Calculated properties

1. GeIn2S2Te2 (space group I-4m2, tetragonal): PBEsol formation energy -0.18 eV per atom